| crystal | symmetry | system | functional | remark | result |
|---|---|---|---|---|---|
| the reaction CH3CH2I* → C2H5* + I* on Ru(0001) precovered with 2.5 acac per nm² | - | 1.59 nm² cell, acac: acetylacetonate | rev-vdW-DF2 | this method missed its lab check on clean surfaces' barriers; the clean surface's cell may differ in width | energy of the transition state less that on the clean surface, both relative to the gas 0.12 eV |
| a free-standing (100) film of 6 cation layers cut from antipolar orthorhombic (Pbca) ZrO2 | - | indexed on a 10.1 × 5.3 × 5.1 Å cell, with 3 H2O taken up on each face per 27 Å² cell | r2SCAN+rVV10 | this method missed its lab check; the bare film is only metastable | energy change from the bare film (per H2O taken up, negative if favorable) -1.463 eV |
| V_O + H near the interface of a-HfO2 on a-SiO2 (model 2) | - | 1.0 Å into the amorphous HfO2 from interface 1 | HISS | one site in one model; a lower structure may be missing; the passivant doesn't stay bonded at the defect; its depth differs with its charge; not checked against measurements | binding energy (positive if bound) relative to a free H atom (charge +2 before and after) 1.71 eV |
| ZrSiO4 | No. 141 | nearest-neighbor H_i–Al_Si pair, in its lowest form at each charge | DD-r2SCAN | not checked against measurements | lowest principal value of the elastic dipole (positive if it expands the crystal) (charge 0) 4.0 eV; middle principal value of the elastic dipole (positive if it expands the crystal) (charge 0) 9.6 eV; highest principal value of the elastic dipole (positive if it expands the crystal) (charge 0) 13.0 eV |
| fluorinated m-HfO2(-111) with 18.3 F/nm² | - | reaction Hf* + F* + CH3SH(g) → Hf(SCH3)* + HF(g) at a top Hf atom (originally bonded to 6 F; already out on the surface, 6.3 Å from its lattice site), in a rebuilt form of the surface, 1.31 nm² cell | rev-vdW-DF2//r2SCAN+rVV10 | not checked against measurements; the surface has many rebuilt forms, and lower ones may exist; the surface is metastable, as it has a lower form | reaction energy of the ligand's uptake 1.06 eV |
| AlCo | No. 221 | P_i center, most stable site, P taken from P2 gas | RPBE on rescaled r2SCAN geometries | not checked against measurements; run without spin, though r2SCAN would give the crystal moments; the small cell strains the interstitial, raising its energy | solution energy (without zero-point energy) 4.55 eV; solution energy (with zero-point energy from r2SCAN) 4.61 eV |
| WN | No. 221 | S bound to the W vacancy, S next to 3 W and 3 N, host N displaced off the lattice sites, including the vacancy's formation, S taken from S2 gas, removed W referred to the pure element | r²SCAN | not checked against measurements | solution energy (without zero-point energy) 2.72 eV; solution energy (with zero-point energy) 2.77 eV |
| HCOO/Ir(211) precovered with hfac at a density of 1.6 nm⁻² | - | 1.82 nm² cell, hfac: hexafluoroacetylacetonate | RPBE//rev-vdW-DF2 | the same calculation in rev-vdW-DF2 missed its lab check on clean surfaces | formation energy (against H2O(g), CH4(g) and H2(g)) 1.31 eV |
| Ni2Si | No. 62 | Cl diffusing interstitially | r2SCAN+rVV10 on rescaled r2SCAN geometries | not checked against measurements; the small cell strains the interstitial, raising its energy; the small cell strains the saddle, raising its energy; an unconverged hop may be higher | migration barrier for diffusion along [010] (without zero-point energy) 0.61 eV; migration barrier for diffusion along [010] (with zero-point energy from r2SCAN) 0.61 eV |
| low-cristobalite SiO2(101) carrying 4.9 single silanol (≡Si–OH) sites per nm² | - | etch step (*O)SiF3 + HCl(g) + H2O(g) → *OH + H2O(g) + SiClF3(g) (HCl breaking the last Si-O back bond, with H2O as the proton's relay; once the site has reacted with 2 HF), 1.63 nm² cell | HSE06-D3(BJ)//r2SCAN+rVV10 | not checked against measurements | reaction energy (from the separated reactants to the separated products) 0.53 eV; reaction energy (from the separated reactants to the separated products, at the best site found) 0.38 eV; reaction energy (from the separated reactants to the adsorbed products, before desorption) -0.30 eV; desorption energy of both gaseous products 0.83 eV |
| niobium adatom on iron (100) | - | - | r2SCAN+rVV10 | this method missed its lab check on metal adatoms; functionals disagree on its spin | adsorption energy from the free atom (negative if bound) -5.387 eV |
| GaN | - | nearest-neighbor Sc_Ga–B_Ga pair, charge +1, Cs symmetry | r²SCAN | - | mean distance from B to 3 N neighbours (for the defect's B) 1.514 Å; net spin moment 1 μB |